rev-vdW-DF2//r2SCAN+rVV10 run on BaF2(111), reaction BaH2* → Ba vacancy + BaH2(g) at a top Ba atom (originally bonded to 7 F), 1.48 nm² cell (remark: not checked against measurements) finished: etch product desorption energy = 5.42 eV
ωB97M-V/SMD//B3LYP-D4 run on aqueous cleavage of the Si-Ge bond of Si(OH)-Ge at a corner of a ten-atom cage cut from silicon and capped with H, as on a (111) face, with Si elsewhere (a cluster model of SiGe) by water, direct pathway with no adduct intermediate, in pure water, 3 extra water molecules treated explicitly (remark: this method missed its lab check; the change with temperature is unreliable; ωB97M-V's barriers for Ge and SiGe are far above those from measured etch rates) finished: ΔG‡ at 80 °C (maximum rise in G from the reactants or any prior minimum) = 84.5 kJ mol⁻¹, log10 of the Eyring rate constant per bond (s⁻¹) in pure water at 80 °C = 0.4, ΔG‡ at 160 °C (maximum rise in G from the reactants or any prior minimum) = 98.4 kJ mol⁻¹, log10 of the Eyring rate constant per bond (s⁻¹) in pure water at 160 °C = 1.1
PBEsol on HSE06 geometries run on diamond cubic Si (Fd-3m, #227), Ge_Si–S_Si center, charge +1, spin 1/2, about C3v symmetry, nucleus: Si with 4 Si at 2.35 to 2.36 Å, 3.87 Å from the atom with the most spin, mean of 6 alike finished: net spin within the atom's Voronoi cell = 0.007 electrons
r2SCAN run on F diffusion along the Σ9 (221)[1-10] symmetric tilt grain boundary in bcc W (remark: this method missed its lab check; may depend on the cell's width) finished: segregation energy relative to the most stable site in bulk W (negative = favourable) = -3.68 eV